Computed values

With r²SCAN, we obtain for TaAl3 (I4/mmm) (D022 structure, under a constant hydrostatic pressure of 4 GPa, in tension along [001], other stresses relaxed, stress and strain counted from the hydrostatic state) a volume change (at 15% tensile strain) of 11.6 %.
With r²SCAN, we obtain for an ordered alloy with beryllium at a site fraction x = 1/16 on the tungsten sublattice of W (Im-3m) (W$_{15}$Be (Pm-3m), neutral cell, [100] uniaxial tension with lateral and shear stresses relaxed) a volume change (at 1% tensile strain) of 0.4 %, a volume change (at 2.5% tensile strain) of 1.1 %, a volume change (at 5% tensile strain) of 2.1 %, a volume change (at 7.5% tensile strain) of 3.0 %, a volume change (at 10% tensile strain) of 3.7 % and a volume change (at 12.5% tensile strain) of 4.1 %.
Calculations on BP (F-43m) (shear plane (111), shear direction [-1-12], remaining stresses zero) with r²SCAN yield a volume change (at 1.4% shear strain) of 0.0 %, a volume change (at 3.5% shear strain) of 0.0 %, a volume change (at 7% shear strain) of 0.1 %, a volume change (at 10.5% shear strain) of 0.1 %, a volume change (at 14% shear strain) of 0.3 % and a volume change (at 17.5% shear strain) of 0.5 %.
With r²SCAN, we obtain for RuSi (Pm-3m) ((110)[001] shear superimposed on a constant hydrostatic tensile stress of 2 GPa, other stress components relaxed, stress and strain relative to the hydrostatic state) (remark: past the first instability in r2SCAN) a volume change (at 14% shear strain) of 1.6 %, a volume change (at 17.5% shear strain) of 2.5 %, a volume change (at 21% shear strain) of 3.4 %, a volume change (at 24.5% shear strain) of 4.4 %, a volume change (at 28% shear strain) of 5.4 % and a volume change (at 31.5% shear strain) of 6.5 %.
Calculations on Rh$_2$Si (Pnma) (Co$_2$Si structure with b < a < c, under uniaxial tensile stress in the [001] direction) with r²SCAN yield a volume change (at 1% tensile strain) of 0.1 %, a volume change (at 2.5% tensile strain) of 0.2 %, a volume change (at 5% tensile strain) of 0.7 %, a volume change (at 7.5% tensile strain) of 1.4 %, a volume change (at 10% tensile strain) of 2.0 % and a volume change (at 12.5% tensile strain) of 2.6 %.
With r²SCAN, we obtain for CdSe (P6$_3$mc) (hexagonal wurtzite, shear plane (10-10), shear direction [-12-10], cell otherwise free to deform) a volume change (at 1.4% shear strain) of 0.0 %, a volume change (at 3.5% shear strain) of -0.1 %, a volume change (at 7% shear strain) of -0.3 %, a volume change (at 10.5% shear strain) of -0.6 %, a volume change (at 14% shear strain) of -1.2 % and a volume change (at 17.5% shear strain) of -2.0 %.
With r²SCAN, we obtain for BAs (F-43m) ([221] tensile deformation with full transverse and shear relaxation) a volume change (at 15% tensile strain) of 12.3 %, a volume change (at 17.5% tensile strain) of 14.6 % and a volume change (at 20% tensile strain) of 16.9 %.
With r²SCAN, we obtain for NbC (Fm-3m) ([110] tensile deformation with full transverse and shear relaxation) (remark: past the first instability in r2SCAN) a volume change (at 10% tensile strain) of 5.2 %, a volume change (at 12.5% tensile strain) of 6.6 %, a volume change (at 15% tensile strain) of 7.6 %, a volume change (at 17.5% tensile strain) of 8.6 %, a volume change (at 20% tensile strain) of 9.4 % and a volume change (at 22.5% tensile strain) of 10.2 %.
With r²SCAN, we obtain for BaF$_2$ (Fm-3m) (fluorite structure, uniaxial tension along [111], all other stress components relaxed) a volume change (at 1% tensile strain) of 0.4 %, a volume change (at 2.5% tensile strain) of 1.0 %, a volume change (at 5% tensile strain) of 2.0 %, a volume change (at 7.5% tensile strain) of 3.2 %, a volume change (at 10% tensile strain) of 4.4 % and a volume change (at 12.5% tensile strain) of 5.9 %.
With r²SCAN, we obtain for BeTe (F-43m) (shear plane (111), shear direction [11-2], remaining stresses zero) a volume change (at 1.4% shear strain) of 0.0 %, a volume change (at 3.5% shear strain) of 0.0 %, a volume change (at 7% shear strain) of 0.0 %, a volume change (at 10.5% shear strain) of 0.0 %, a volume change (at 14% shear strain) of -0.1 % and a volume change (at 17.5% shear strain) of -0.2 %.
Calculations on Pd2Si (P-62m) (Fe2P-type structure, in shear on (0001) along [-12-10], other stresses relaxed) with r²SCAN yield a volume change (at 15.4% shear strain) of 3.1 %, a volume change (at 17.5% shear strain) of 3.8 % and a volume change (at 21% shear strain) of 5.0 %.
Calculations on an ordered alloy with tellurium at a site fraction x = 1/16 on the molybdenum sublattice of Mo (Im-3m) (Mo$_{15}$Te (Pm-3m), neutral cell, [100] uniaxial tension with lateral and shear stresses relaxed) with r²SCAN yield a volume change (at 13.4% tensile strain) of 4.5 %, a volume change (at 15% tensile strain) of 4.7 % and a volume change (at 17.5% tensile strain) of 4.5 %.
Calculations on InN (P63mc) (wurtzite structure, in shear on (10-10) along [-12-10], other stresses relaxed) with r²SCAN yield a volume change (at 21% shear strain) of -2.3 %, a volume change (at 24.5% shear strain) of -3.4 %, a volume change (at 26.2% shear strain) of -3.9 % and a volume change (at 28% shear strain) of -4.6 %.
With r²SCAN, we obtain for SiO$_2$ (P4$_1$2$_1$2) (α-cristobalite, uniaxial tension along [110], other stresses relaxed) (remark: the structure may change to another form before the highest stress; past the first instability in r2SCAN) a volume change (at 37.5% tensile strain) of 25.8 %, a volume change (at 40% tensile strain) of 26.9 %, a volume change (at 42.5% tensile strain) of 27.8 %, a volume change (at 45% tensile strain) of 29.0 %, a volume change (at 47.5% tensile strain) of 30.5 % and a volume change (at 50% tensile strain) of 31.9 %.
With r²SCAN, we obtain for Rh (Fm-3m) ([221] tensile deformation with full transverse and shear relaxation) a volume change (at 1% tensile strain) of 0.5 %, a volume change (at 2.5% tensile strain) of 1.4 %, a volume change (at 5% tensile strain) of 2.7 % and a volume change (at 7.5% tensile strain) of 3.9 %.
With r²SCAN, we obtain for NbN (Fm-3m) (under a constant hydrostatic pressure of 4 GPa, in shear on (110) along [1-10], other stresses relaxed, stress and strain counted from the hydrostatic state) (remark: in r2SCAN the structure is unstable, or nearly so, even before it's strained) a volume change (at 1.4% shear strain) of 0.0 %, a volume change (at 3.5% shear strain) of 0.2 %, a volume change (at 7% shear strain) of 0.8 %, a volume change (at 10.5% shear strain) of 1.7 %, a volume change (at 14% shear strain) of 3.0 % and a volume change (at 17.5% shear strain) of 4.4 %.
Calculations on Ru (Fm-3m) (under a constant hydrostatic pressure of 4 GPa, in tension along [100], other stresses relaxed, stress and strain counted from the hydrostatic state) with r²SCAN (remark: past the first instability in r2SCAN) yield a volume change (at 22.5% tensile strain) of 10.5 %, a volume change (at 25% tensile strain) of 11.6 %, a volume change (at 27.5% tensile strain) of 12.8 %, a volume change (at 30% tensile strain) of 14.0 % and a volume change (at 32.5% tensile strain) of 15.1 %.
With r²SCAN, we obtain for TiO$_2$ (P4$_2$/mnm) (rutile-type, tension parallel to [001] (other stress components fully relaxed)) (remark: past the first instability in r2SCAN) a volume change (at 30% tensile strain) of 12.0 %, a volume change (at 32.5% tensile strain) of 13.5 %, a volume change (at 35% tensile strain) of 15.1 %, a volume change (at 37.5% tensile strain) of 16.7 %, a volume change (at 40% tensile strain) of 18.4 % and a volume change (at 42.5% tensile strain) of 20.2 %.
With r²SCAN, we obtain for an ordered alloy with magnesium at a site fraction x = 1/8 on the indium sublattice of InP (F-43m) (neutral In$_7$MgP$_8$ supercell, space group F-43m, (111)[11-2] shear, all other stress components relaxed) a volume change (at 21% shear strain) of -1.6 %, a volume change (at 24.5% shear strain) of -2.2 %, a volume change (at 28% shear strain) of -2.9 %, a volume change (at 31.5% shear strain) of -3.7 %, a volume change (at 35% shear strain) of -4.6 % and a volume change (at 36.8% shear strain) of -5.2 %.
Calculations on NiSi$_2$ (Fm-3m) (fluorite structure, uniaxial tension along [100], all other stress components relaxed) with r²SCAN yield a volume change (at 30% tensile strain) of 10.5 %, a volume change (at 32.5% tensile strain) of 11.5 %, a volume change (at 35% tensile strain) of 12.7 % and a volume change (at 37.5% tensile strain) of 13.8 %.
With r²SCAN, we obtain for TiAl (P4/mmm) (L1₀, uniaxial strain perpendicular to (100), in-plane lattice clamped) (remark: run without spin, though a magnetic state lies lower at the highest stress; past the first instability in r2SCAN) a volume change (at 21% tensile strain) of 21.0 %, a volume change (at 24% tensile strain) of 24.0 %, a volume change (at 27% tensile strain) of 27.0 %, a volume change (at 30% tensile strain) of 30.0 % and a volume change (at 33% tensile strain) of 33.0 %.
With r2SCAN+rVV10, we obtain for P (Cmce) (black-P-type (axes a < c < b), [101] shear on the (010) plane, remaining stresses zero) a volume change (at 1.4% shear strain) of 0.0 %, a volume change (at 3.5% shear strain) of 0.1 %, a volume change (at 7% shear strain) of 0.5 %, a volume change (at 10.5% shear strain) of 1.0 %, a volume change (at 12.2% shear strain) of 1.3 % and a volume change (at 14% shear strain) of 1.7 %.
Calculations on SiC (P63mc) (6H polytype, in tension along [10-10], other stresses relaxed) with r²SCAN yield a volume change (at 1% tensile strain) of 0.7 %, a volume change (at 2.5% tensile strain) of 1.9 %, a volume change (at 5% tensile strain) of 3.8 %, a volume change (at 7.5% tensile strain) of 5.8 %, a volume change (at 10% tensile strain) of 7.8 % and a volume change (at 12.5% tensile strain) of 10.0 %.
With r²SCAN, we obtain for CoSi$_2$ (Fm-3m) (fluorite phase, (111)[1-10] shear deformation with the remaining strain components free to relax) a volume change (at 1.4% shear strain) of 0.0 %, a volume change (at 3.5% shear strain) of 0.0 %, a volume change (at 7% shear strain) of 0.1 % and a volume change (at 10.5% shear strain) of 0.2 %.
Calculations on AlN (F-43m) (shear plane (111), shear direction [11-2], remaining stresses zero) with r²SCAN yield a volume change (at 42% shear strain) of -8.1 %.
Calculations on CuPd (Pm-3m) ([111] tensile deformation with full transverse and shear relaxation) with r²SCAN (remark: past the first instability in r2SCAN) yield a volume change (at 10% tensile strain) of 4.7 %, a volume change (at 12.5% tensile strain) of 5.7 %, a volume change (at 15% tensile strain) of 6.8 %, a volume change (at 17.5% tensile strain) of 7.7 %, a volume change (at 20% tensile strain) of 8.7 % and a volume change (at 22.5% tensile strain) of 9.6 %.
With r²SCAN, we obtain for CdTe (F-43m) (in shear on (110) along [001], other stresses relaxed) (remark: past the peak, where the crystal may have given way) a volume change (at 25.8% shear strain) of -12.4 %.
With r²SCAN, we obtain for CoAl (Pm-3m) ([211] tensile deformation with full transverse and shear relaxation) (remark: run without spin, though a magnetic state lies lower at the highest stress) a volume change (at 1% tensile strain) of 0.6 %, a volume change (at 2.5% tensile strain) of 1.5 %, a volume change (at 5% tensile strain) of 2.9 %, a volume change (at 7.5% tensile strain) of 4.2 %, a volume change (at 10% tensile strain) of 5.5 % and a volume change (at 12.5% tensile strain) of 6.8 %.
Calculations on TaC (Fm-3m) (shear plane (001), shear direction [110], remaining stresses zero) with r²SCAN yield a volume change (at 1.4% shear strain) of 0.0 %, a volume change (at 3.5% shear strain) of 0.0 %, a volume change (at 7% shear strain) of 0.1 %, a volume change (at 10.5% shear strain) of 0.1 %, a volume change (at 14% shear strain) of 0.2 % and a volume change (at 17.5% shear strain) of 0.4 %.
Calculations on CuZn (Pm-3m) (shear plane (112), shear direction [-1-11], remaining stresses zero) with r²SCAN yield a volume change (at 6.6% shear strain) of 0.0 %, a volume change (at 7% shear strain) of 0.0 % and a volume change (at 10.5% shear strain) of 0.0 %.
With r²SCAN, we obtain for ZrO$_2$ (P2$_1$/c) (baddeleyite structure, a < b < c, β = 99°, (110)[001] shear, all other stress components relaxed) a volume change (at 13.1% shear strain) of -0.5 %.
Calculations on InAs (F-43m) (in biaxial tension in (110), equal strains in the plane, free along its normal) with r²SCAN yield a volume change (at 0.8% biaxial strain) of 1.1 %, a volume change (at 2% biaxial strain) of 2.7 %, a volume change (at 4% biaxial strain) of 5.7 %, a volume change (at 6% biaxial strain) of 8.8 %, a volume change (at 8% biaxial strain) of 12.2 % and a volume change (at 10% biaxial strain) of 15.6 %.